DFT results

formula  space group  theory  result
orthorhombic N2PZr4  Cmcm  r2SCAN meta-GGA  mean atoms-in-molecules (AIM) basin volume for Zr 14.1 Å³; mean atoms-in-molecules (AIM) basin volume for P 22.7 Å³; mean atoms-in-molecules (AIM) basin volume for N 12.8 Å³
tetragonal AgMg4Pd  P4/mmm  r2SCAN meta-GGA  mean atoms-in-molecules (AIM) basin volume for Mg 7.8 Å³; mean atoms-in-molecules (AIM) basin volume for Pd 40.3 Å³; mean atoms-in-molecules (AIM) basin volume for Ag 38.9 Å³
cubic Cu3O12Rh4Y  Im-3  r2SCAN+U  mean atoms-in-molecules (AIM) basin volume for Y 12.0 Å³; mean atoms-in-molecules (AIM) basin volume for Cu 9.8 Å³; mean atoms-in-molecules (AIM) basin volume for Rh 10.7 Å³; mean atoms-in-molecules (AIM) basin volume for O 10.1 Å³
monoclinic AgAlZn5  C2/c  r2SCAN meta-GGA  mean atoms-in-molecules (AIM) basin volume for Ag 19.4 Å³; mean atoms-in-molecules (AIM) basin volume for Zn 15.4 Å³; mean atoms-in-molecules (AIM) basin volume for Al 13.6 Å³
monoclinic ordered Sr0.5Ca2.5Mn2GaO8  Pm  r2SCAN+U  mean atoms-in-molecules (AIM) basin volume for Sr 14.9 Å³; mean atoms-in-molecules (AIM) basin volume for Ca 11.4 Å³; mean atoms-in-molecules (AIM) basin volume for Mn 7.1 Å³; mean atoms-in-molecules (AIM) basin volume for Ga 9.1 Å³; mean atoms-in-molecules (AIM) basin volume for O 13.1 Å³
orthorhombic Cl4CuLiMn  Imma  r2SCAN+U  mean atoms-in-molecules (AIM) basin volume for Li 3.6 Å³; mean atoms-in-molecules (AIM) basin volume for Cu 15.1 Å³; mean atoms-in-molecules (AIM) basin volume for Mn 11.3 Å³; mean atoms-in-molecules (AIM) basin volume for Cl 27.4 Å³
orthorhombic GaGeLa2  Amm2  r2SCAN meta-GGA  mean atoms-in-molecules (AIM) basin volume for La 26.4 Å³; mean atoms-in-molecules (AIM) basin volume for Ga 27.4 Å³; mean atoms-in-molecules (AIM) basin volume for Ge 30.2 Å³
cubic GePtSe  P2_13  r2SCAN meta-GGA  mean atoms-in-molecules (AIM) basin volume for Pt 20.3 Å³; mean atoms-in-molecules (AIM) basin volume for Ge 14.9 Å³; mean atoms-in-molecules (AIM) basin volume for Se 20.5 Å³